Simulation summary

BaCu2GeS3Se (P1), -2% biaxial strain in the (100) plane by DFT (PBEsol) => volume per atom 21.7 Å^3/atom
AgAuCdSiS4 (I-4) by MACE-MPA-0 (machine-learned potential) => volume per atom 22.7 Å^3/atom